Computed values

compound, space group, case, method, remark, result
ordered Al0.5Ga0.5B2, Fmm2, -, SevenNet-l3i5 (machine-learned potential), -, mean atomic volume 10 A^3/atom
Ir1 Ti2, I4/mcm, using the Zr2Ir cell parameters, LDA (VWN), -, density of electronic states g(E) within roughly 0.2 eV on either side of the Fermi level 1.359 states/eV per atom
Ag2 Ga3 Sn1 Zr2, Fmmm, -, DFT-LDA, doubtful: it includes the strain energy of another functional's geometry, ΔH_f -0.4 eV atom⁻¹
Mg2CdHgSe4, I-42m, -, DFT-LDA, -, "c33 59.37 GPa; c44 19.54 GPa; Poisson's ratio ν_H in the Hill approximation 0.386; speed of sound (longitudinal, polycrystalline) 3.711 km/s; polycrystalline transverse sound velocity 1.600 km/s; Debye temperature (elastic) 179.9 K"
Mn2 Mo1 N1, R3m, "(11-20) in-plane biaxial strain of +2%, no out-of-plane cell relaxation", r²SCAN, doubtful, strain energy per atom 10.18 meV atom⁻¹; avg. in-plane stress (+ = tension) 7.045 GPa
Co6 Ga4 Li1 Zn1, I4/mmm, -, GGA-PBEsol, -, mean atomic volume 11 A^3/atom
cubic SrMoO3, Pm-3m, -, HSE, -, compression modulus 209 GPa
Al3 As5 Ga4 P2, R3m, -, PET-OMAD-S (machine-learned potential), -, "c44 33.46 GPa; Poisson's ratio ν_H in the Hill approximation 0.266; empirically estimated Vickers hardness 5.791 GPa; speed of sound (longitudinal, polycrystalline) 5.298 km/s; polycrystalline transverse sound velocity 2.992 km/s; Debye temperature (elastic) 353.3 K"
Ga2AlN2P, P63mc, -, M11-L, -, density of electronic states g(E) within roughly 0.4 eV on either side of the Fermi level 0.053 states/eV per atom
Mo1 Nb2 Pt1, P4/mmm, -, DFT-LDA, -, density of electronic states g(E) within roughly 0.2 eV on either side of the Fermi level 0.885 states/eV per atom; ⟨v_F⟩ 3.984 10⁵ m/s
Cu5PO4Te, P4/nmm, -, HSE, -, theoretical density 6.013 g/cc; mean nearest-neighbour distance 1.911 Å; lattice constant a 6.657 Å; c-axis length 6.734 Å; avg. 1NN shell distance (Cu site) 2.198 Å
Ag3Pd2Sn, C2, at 10 GPa, DFT-LDA, -, calculated VBM–CBM gap 0.0 eV
Ga3 Nb4, P6/mmm, -, HSE, -, density of electronic states g(E) within roughly 0.2 eV on either side of the Fermi level 0.471 states/eV per atom
Cr2 K1 O8 Rb1 Sr1, R3m, +4.5% (0001) biaxial strain, r²SCAN, -, calculated minimum direct band gap 3.284 eV
Co1 Sn2, I4/mcm, "uniaxially strained by +3% along [100], zero transverse strain", GGA-PBEsol, -, "density of electronic states g(E) within roughly 0.2 eV on either side of the Fermi level 0.509 states/eV per atom; strain energy per atom 10.58 meV atom⁻¹; uniaxial stress (+ tensile, − compressive) 6.247 GPa"
Ba2 Bi1 Hf2 O9 Sc1, Cmmm, -, r²SCAN, -, calculated VBM–CBM gap 2.5 eV
Ba1 Cr1 Se3, Pm-3m, -, GGA-PBEsol, not the ground state, mean atomic volume 24 A^3/atom
Mo1 Te6 V2, C2/m, -, r²SCAN+D3(BJ), doubtful, density of electronic states g(E) within roughly 0.2 eV on either side of the Fermi level 0.348 states/eV per atom
Rb2KRuF6, Fm-3m, -, GGA-PBEsol, -, mean atomic volume 18 A^3/atom
Ag1 Sb1 Sn1, P3m1, -, GGA-PBEsol, -, compression modulus 67 GPa
Rb2GeClBr5, I4mm, -, GGA-PBEsol, doubtful, hole conductivity effective mass (directional harmonic mean) 1.018 m0
CrMoPt6, P-6m2, -, r²SCAN, doubtful: two programs disagree under PBEsol, mean nearest-neighbour distance 2.738 Å
Hf2SnS2Se4, P3m1, at 2 GPa, HSE06+D3, -, calculated VBM–CBM gap 1.0 eV
ordered Sn0.5Si0.5O2, Pmma, -, HSE, -, mean atomic volume 22 A^3/atom